Calculated properties

According to HISS, C6MoSi5 (No. 156) has a D(E) averaged from about 0.4 eV below to about 0.4 eV above E_F of 0.100 states/eV per atom. According to HISS, AsRhSe (No. 198) has a calculated smallest direct gap of 2.341 eV. According to PET-MAD-S 1.6 (machine-learned potential), CuMgP2Sc (No. 156) has a c44 of 44.48 GPa, a Poisson's ratio (Hill) of 0.226, a v_L (polycrystal) of 5.913 km s⁻¹, an aggregate shear-wave velocity V_S of 3.518 km s⁻¹ and a Debye temperature derived from elastic moduli of 445.5 K. At the r2SCAN+rVV10 level, In2SeS (R3m) shows an atomic volume of 27.9 A^3/atom. According to PBEsol, AgLiS (No. 216) has a conduction-band effective mass of 0.10 mₑ. According to rev-vdW-DF2, GaInN4Sc2 (No. 38) (uniaxial [100] strain of -3.6%) has a calculated smallest direct gap of 1.898 eV. According to PBEsol, LaNiPt (No. 74) has a v_L (polycrystal) of 4.136 km s⁻¹, an aggregate shear-wave velocity V_S of 2.056 km s⁻¹ and a Debye temperature derived from elastic moduli of 263.6 K. According to PET-OMat-S+D3(BJ) (machine-learned potential), CuI4Tl (No. 82) has a lowest Γ-point phonon frequency excluding acoustic modes (imaginary reported as negative) of 34.47 cm⁻¹. At the WC level, Ge6O8Si (No. 216) (remark: doubtful) shows a hole effective mass m_h* harmonically averaged over directions of 4.087 mₑ. At the PET-MAD-S 1.6 (machine-learned potential) level, Cu2GeLa2Mg2Si3 (No. 5) shows a lowest Γ-point phonon frequency excluding acoustic modes (imaginary reported as negative) of 62.44 cm⁻¹. At the PBEsol level, AuBr2Cl4Fr2Sc (No. 139) shows an atomic volume of 31.5 A^3/atom. According to PBEsol, IrSr2Zn (No. 38) has a compression modulus of 40 GPa.